Compound  System  Functional  Remark  Result
dissociation of adsorbed HCl into Cl* and H* on Ir(111) at a Cl precoverage of 6.8 nm⁻²  1.03 nm² surface supercell  rev-vdW-DF2  -  d$_{TS}$(Cl-H), breaking bond 1.43 Å; modulus of the imaginary harmonic frequency of the transition structure on a rigid slab 291 cm-1; q$_{Bader}$(ads) at the TS -0.01 e; zero-point vibrational energy correction to the forward reaction barrier -0.08 eV
decomposition of the HCl adsorbate to Cl and H adatoms on silicon-terminated Mo$_3$Si(110)  -  rev-vdW-DF2  the saddle is mainly another motion than the bond's breaking  d$_{TS}$(Cl-H), breaking bond 1.33 Å; modulus of the imaginary harmonic frequency of the transition structure on a rigid slab 134 cm-1; q$_{Bader}$(ads) at the TS -0.07 e; zero-point vibrational energy correction to the forward reaction barrier -0.04 eV
the reaction HCl* → Cl* + H* on Si-terminated tetragonal MoSi2(112) precovered with 9.7 N per nm²  1.24 nm² cell  rev-vdW-DF2  the layer has a lower arrangement that the search missed; the barrier may be too high, as the path starts above the reactants' lowest state; the surface itself rearranges; may include a further rebuilding of the surface  d$_{TS}$(Cl-H), breaking bond 1.49 Å; modulus of the imaginary harmonic frequency of the transition structure on a rigid slab 533 cm-1; q$_{Bader}$(ads) at the TS -0.27 e; zero-point vibrational energy correction to the forward reaction barrier -0.11 eV
HCl_ads → Cl_ads + H_ads on CoAl(110), Al/Co-terminated  -  rev-vdW-DF2  the saddle is mainly another motion than the bond's breaking  d$_{TS}$(Cl-H), breaking bond 1.33 Å; modulus of the imaginary harmonic frequency of the transition structure on a rigid slab 135 cm-1; q$_{Bader}$(ads) at the TS -0.03 e; zero-point vibrational energy correction to the forward reaction barrier -0.01 eV
reaction HCl* + O* → OH* + Cl* on Ru/Si-terminated CsCl-type RuSi(110)  -  rev-vdW-DF2  -  d$_{TS}$(Cl-H), breaking bond 1.42 Å; H···O distance in the TS geometry (bond making) 1.39 Å; modulus of the imaginary harmonic frequency of the transition structure on a rigid slab 209 cm-1; q$_{Bader}$(ads) at the TS -1.35 e; zero-point vibrational energy correction to the forward reaction barrier -0.04 eV
the reaction HCl* + O* → OH* + Cl* on Al-terminated γ-TiAl(110)  -  rev-vdW-DF2  -  d$_{TS}$(Cl-H), breaking bond 1.36 Å; H···O distance in the TS geometry (bond making) 1.59 Å; modulus of the imaginary harmonic frequency of the transition structure on a rigid slab 58 cm-1; q$_{Bader}$(ads) at the TS -1.65 e; zero-point vibrational energy correction to the forward reaction barrier 0.01 eV
HCl* dissociation into Cl* and H* on I-covered Rh(111) (6.0 I atoms nm⁻²)  1.01 nm² surface supercell  rev-vdW-DF2  -  d$_{TS}$(Cl-H), breaking bond 1.42 Å; modulus of the imaginary harmonic frequency of the transition structure on a rigid slab 88 cm-1; q$_{Bader}$(ads) at the TS -0.14 e; zero-point vibrational energy correction to the forward reaction barrier -0.04 eV